DFT results

We ran r2SCAN meta-GGA on Rh<sub>3</sub>Si<sub>2</sub> [P-3m1] ((0001) biaxial strain, ε<sub>∥</sub> = +2%, ε<sub>⊥</sub> = 0) and found that its min. optical phonon freq. at Γ (imag. as negative) is 161.0 cm⁻¹.